Computed values

formula & symmetry & method & result \\
\hline
Hf1 Mg1 Pt1 Zn1 & P4/nmm, No. 129 & HSE06 & calculated band gap 0.00 eV \\
Cs2NiTeO6 & P-3m1 & HSE06 & V/N 18.6 Å³/atom \\